1. ZB gallium arsenide, Ga-site Gd (Gd$_{Ga}$), uncharged: PBEsol (partly with r2SCAN force constants) + T-matrix and Boltzmann transport (remark: the same calculation in r2SCAN missed its lab check; from a small supercell, whose images affect the defect strongly) lattice thermal conductivity at 300 K (1e17 defects/cm³) 35.7 W/(m K), lattice thermal conductivity at 300 K (1e18 defects/cm³) 34.4 W/(m K), lattice thermal conductivity at 300 K (1e19 defects/cm³) 28.0 W/(m K), lattice thermal conductivity at 300 K (1e20 defects/cm³) 16.1 W/(m K), lattice thermal conductivity at 300 K (1e21 defects/cm³) 6.73 W/(m K)
2. zinc-blende silicon carbide, C-site Ir (Ir$_{C}$), +1 charge state, excluding phonon scattering by free carriers: r2SCAN + T-matrix and Boltzmann transport (remark: this method missed its lab check on dopants that give free carriers; the defect's scattering is probably a little low) lattice thermal conductivity at 300 K (1e17 defects/cm³) 502 W/(m K), lattice thermal conductivity at 300 K (1e18 defects/cm³) 480 W/(m K), lattice thermal conductivity at 300 K (1e19 defects/cm³) 378 W/(m K), lattice thermal conductivity at 300 K (1e20 defects/cm³) 165 W/(m K)
3. wurtzite gallium nitride, Ga-site Gd (Gd$_{Ga}$), direction-averaged value for charge-neutral defects: HSE06 (partly with r2SCAN force constants) + T-matrix and Boltzmann transport (remark: the same calculation in r2SCAN missed its lab check; from a small supercell, whose images affect the defect strongly) lattice thermal conductivity at 300 K (1e17 defects/cm³) 237 W/(m K), lattice thermal conductivity at 300 K (1e18 defects/cm³) 228 W/(m K), lattice thermal conductivity at 300 K (1e19 defects/cm³) 186 W/(m K), lattice thermal conductivity at 300 K (1e20 defects/cm³) 98.5 W/(m K), lattice thermal conductivity at 300 K (1e21 defects/cm³) 32.1 W/(m K)
4. BN (space group F-43m), W on B's site, charge +1, 2 unpaired electrons, no free-carrier scattering: r2SCAN + T-matrix and Boltzmann transport (remark: this method missed its lab check on dopants that give free carriers; the defect's scattering is probably a little low; leaves out scattering by the defect's spin or reorientation) lattice thermal conductivity at 300 K (1e17 defects/cm³) 808 W/(m K), lattice thermal conductivity at 300 K (1e18 defects/cm³) 778 W/(m K), lattice thermal conductivity at 300 K (1e19 defects/cm³) 627 W/(m K), lattice thermal conductivity at 300 K (1e20 defects/cm³) 279 W/(m K), lattice thermal conductivity at 300 K (1e21 defects/cm³) 59.5 W/(m K)
5. B1 magnesium oxide, F interstitial (F$_{i}$), q = -1, defect density 1×10²⁰ cm⁻³, without phonon-carrier scattering: HSE06 (partly with r2SCAN force constants) + T-matrix and Boltzmann transport (remark: the same calculation in r2SCAN missed its lab check on dopants that give free carriers; the defect's scattering is probably a little low; may not be converged in the phonon mesh) lattice thermal conductivity at 300 K (free paths limited by boundaries to 20 nm) 15.2 W/(m K), lattice thermal conductivity at 300 K (free paths limited by boundaries to 100 nm) 22.4 W/(m K), lattice thermal conductivity at 300 K (free paths limited by boundaries to 1000 nm) 28.4 W/(m K)
6. zinc-blende indium phosphide (space group F$\bar{4}$3m, cubic), In-site C (C$_{In}$), q = +1, defect density 1×10²⁰ cm⁻³, without phonon-carrier scattering: r2SCAN + T-matrix and Boltzmann transport (remark: this method missed its lab check on dopants that give free carriers; the defect's scattering is probably a little low) lattice thermal conductivity at 300 K (with only the defect's force-constant change) 28.6 W/(m K)
7. 2H-aluminum nitride, N-site Br (Br$_{N}$), charge state +2, free-carrier scattering neglected, defect concentration 1 × 10²⁰ cm⁻³, directionally averaged: r2SCAN + T-matrix and Boltzmann transport (remark: this method missed its lab check on dopants that give free carriers; the defect's scattering is probably a little low) lattice thermal conductivity at 300 K (with only the defect's force-constant change) 194 W/(m K)
8. diamond cubic silicon (space group Fd$\bar{3}$m, cubic), substitutional B dopant (B$_{Si}$), -1 charge state, excluding phonon scattering by free carriers: PBEsol (partly with r2SCAN force constants) + T-matrix and Boltzmann transport (remark: the same calculation in r2SCAN missed its lab check on dopants that give free carriers) lattice thermal conductivity at 300 K (1e17 defects/cm³) 131 W/(m K), lattice thermal conductivity at 300 K (1e18 defects/cm³) 131 W/(m K), lattice thermal conductivity at 300 K (1e19 defects/cm³) 127 W/(m K), lattice thermal conductivity at 300 K (1e20 defects/cm³) 107 W/(m K), lattice thermal conductivity at 300 K (1e21 defects/cm³) 63.5 W/(m K)
9. monoclinic hafnium oxide (space group P2$_{1}$/c, monoclinic), O-site P (P$_{O}$), O_3c site, defect charge +5, P relaxed to an interstitial-like position next to the vacated site, n$_{def}$ = 1×10²⁰ cm⁻³, without scattering by free carriers, averaged over x, y and z: HSE06 (partly with r2SCAN force constants) + T-matrix and Boltzmann transport (remark: the same calculation in r2SCAN missed its lab check on dopants that give free carriers; the defect's scattering is probably a little low; the host's anharmonic force constants fit less well than usual) lattice thermal conductivity at 300 K (free paths limited by boundaries to 20 nm) 4.03 W/(m K), lattice thermal conductivity at 300 K (free paths limited by boundaries to 100 nm) 5.68 W/(m K), lattice thermal conductivity at 300 K (free paths limited by boundaries to 1000 nm) 7.74 W/(m K)
10. zinc-blende aluminum arsenide (space group F$\bar{4}$3m, cubic), As-site Se (Se$_{As}$), q = +1, defect density 1×10²⁰ cm⁻³, without phonon-carrier scattering: r2SCAN + T-matrix and Boltzmann transport (remark: this method missed its lab check on dopants that give free carriers; the defect's scattering is probably a little low; the change in the bonds probably reaches beyond the atoms calculated) lattice thermal conductivity at 300 K (free paths limited by boundaries to 20 nm) 8.88 W/(m K), lattice thermal conductivity at 300 K (free paths limited by boundaries to 100 nm) 25.3 W/(m K), lattice thermal conductivity at 300 K (free paths limited by boundaries to 1000 nm) 60.5 W/(m K)
11. wurtzite beryllium oxide (space group P6$_{3}$mc, hexagonal), Li interstitial (Li$_{i}$), charge state +1, free-carrier scattering neglected, defect concentration 1 × 10²⁰ cm⁻³, directionally averaged: r2SCAN + T-matrix and Boltzmann transport (remark: this method missed its lab check on dopants that give free carriers; the defect's scattering is probably a little low) lattice thermal conductivity at 300 K (with only the defect's force-constant change, as if it had no mass) 246 W/(m K)
12. C (space group Fd-3m), Ce on C's site, neutral, 1e20 defects/cm³: PBEsol (partly with r2SCAN force constants) + T-matrix and Boltzmann transport (remark: the same calculation in r2SCAN missed its lab check; from a small supercell, whose images affect the defect strongly) lattice thermal conductivity at 300 K (free paths limited by boundaries to 20 nm) 60.4 W/(m K), lattice thermal conductivity at 300 K (free paths limited by boundaries to 100 nm) 154 W/(m K), lattice thermal conductivity at 300 K (free paths limited by boundaries to 1000 nm) 274 W/(m K)
13. monoclinic gallium oxide, Ga-site Cu (Cu$_{Ga}$), octahedral Ga site, neutral charge state, 2 unpaired electrons, defect concentration 1 × 10²⁰ cm⁻³, directionally averaged: r2SCAN + T-matrix and Boltzmann transport (remark: this method missed its lab check; leaves out scattering by the defect's spin or reorientation) lattice thermal conductivity at 300 K (free paths limited by boundaries to 20 nm) 6.00 W/(m K), lattice thermal conductivity at 300 K (free paths limited by boundaries to 100 nm) 9.91 W/(m K), lattice thermal conductivity at 300 K (free paths limited by boundaries to 1000 nm) 15.1 W/(m K)
14. wurtzite zinc oxide (space group P6$_{3}$mc, hexagonal), Zn-site Ga (Ga$_{Zn}$), charge state +1, free-carrier scattering neglected, defect concentration 1 × 10²⁰ cm⁻³, directionally averaged: r2SCAN + T-matrix and Boltzmann transport (remark: this method missed its lab check on dopants that give free carriers) lattice thermal conductivity at 300 K (with only the defect's mass change) 48.0 W/(m K)
15. bixbyite In2O3 (space group Ia-3), N on O's site, charge +3, 2 unpaired electrons, N relaxed off the site, no free-carrier scattering: PBEsol (partly with r2SCAN force constants) + T-matrix and Boltzmann transport (remark: the same calculation in r2SCAN missed its lab check on dopants that give free carriers; the defect's scattering is probably a little low; leaves out scattering by the defect's spin or reorientation; rough, as an atom is too loosely held to be harmonic) lattice thermal conductivity at 300 K (1e17 defects/cm³) 12.8 W/(m K), lattice thermal conductivity at 300 K (1e18 defects/cm³) 12.6 W/(m K), lattice thermal conductivity at 300 K (1e19 defects/cm³) 11.3 W/(m K), lattice thermal conductivity at 300 K (1e20 defects/cm³) 7.47 W/(m K)
16. sapphire (alumina), O-site P (P$_{O}$), defects of charge -1, no scattering by free electrons or holes, mean over crystal directions: r2SCAN + T-matrix and Boltzmann transport (remark: this method missed its lab check on dopants that give free carriers; the defect's scattering is probably a little low) lattice thermal conductivity at 300 K (1e17 defects/cm³) 39.5 W/(m K), lattice thermal conductivity at 300 K (1e18 defects/cm³) 39.3 W/(m K), lattice thermal conductivity at 300 K (1e19 defects/cm³) 37.8 W/(m K), lattice thermal conductivity at 300 K (1e20 defects/cm³) 29.1 W/(m K), lattice thermal conductivity at 300 K (1e21 defects/cm³) 15.0 W/(m K)
17. diamond-cubic Ge (space group Fd-3m), interstitial Li, charge +1, no free-carrier scattering, 1e20 defects/cm³: HSE06 (partly with r2SCAN force constants) + T-matrix and Boltzmann transport (remark: the same calculation in r2SCAN missed its lab check on dopants that give free carriers) lattice thermal conductivity at 300 K (free paths limited by boundaries to 20 nm) 7.82 W/(m K), lattice thermal conductivity at 300 K (free paths limited by boundaries to 100 nm) 17.5 W/(m K), lattice thermal conductivity at 300 K (free paths limited by boundaries to 1000 nm) 33.9 W/(m K)
18. zinc-blende indium arsenide, As-site H (H$_{As}$), net charge +2, off-centre H in the optimised geometry, akin to an interstitial with an adjacent vacancy, scattering by mobile carriers omitted: HSE06 (partly with r2SCAN force constants) + T-matrix and Boltzmann transport (remark: the same calculation in r2SCAN missed its lab check on dopants that give free carriers; the defect's scattering is probably a little low) lattice thermal conductivity at 300 K (1e17 defects/cm³) 27.1 W/(m K), lattice thermal conductivity at 300 K (1e18 defects/cm³) 25.6 W/(m K), lattice thermal conductivity at 300 K (1e19 defects/cm³) 19.0 W/(m K), lattice thermal conductivity at 300 K (1e20 defects/cm³) 9.32 W/(m K), lattice thermal conductivity at 300 K (1e21 defects/cm³) 3.68 W/(m K)
19. cubic boron phosphide, P-site Cl (Cl$_{P}$), +2 charge state, excluding phonon scattering by free carriers: HSE06 (partly with r2SCAN force constants) + T-matrix and Boltzmann transport (remark: the same calculation in r2SCAN missed its lab check on dopants that give free carriers; from a small supercell, whose images affect the defect strongly) lattice thermal conductivity at 300 K (1e17 defects/cm³) 531 W/(m K), lattice thermal conductivity at 300 K (1e18 defects/cm³) 502 W/(m K), lattice thermal conductivity at 300 K (1e19 defects/cm³) 386 W/(m K), lattice thermal conductivity at 300 K (1e20 defects/cm³) 187 W/(m K), lattice thermal conductivity at 300 K (1e21 defects/cm³) 66.6 W/(m K)
20. indium gallium zinc oxide (ZnInGaO$_{4}$) (space group R3m, rhombohedral), Zn-site Cr (Cr$_{Zn}$), orientationally averaged, ordered configuration, 1×10²⁰ cm⁻³ defects in the +2 charge state with 2 unpaired electrons each, without scattering by free carriers: PBEsol (partly with r2SCAN force constants) + T-matrix and Boltzmann transport (remark: the same calculation in r2SCAN missed its lab check on dopants that give free carriers; leaves out scattering by the defect's spin or reorientation; the real, disordered material conducts heat much less well) lattice thermal conductivity at 300 K (with only the defect's mass change) 23.0 W/(m K)
21. cubic aluminum phosphide, P-site F (F$_{P}$), charge q = 0, off-site relaxation of F, quasi-interstitial beside the vacant site: r2SCAN + T-matrix and Boltzmann transport (remark: this method missed its lab check) lattice thermal conductivity at 300 K (1e17 defects/cm³) 106 W/(m K), lattice thermal conductivity at 300 K (1e18 defects/cm³) 103 W/(m K), lattice thermal conductivity at 300 K (1e19 defects/cm³) 86.4 W/(m K), lattice thermal conductivity at 300 K (1e20 defects/cm³) 42.9 W/(m K), lattice thermal conductivity at 300 K (1e21 defects/cm³) 15.4 W/(m K)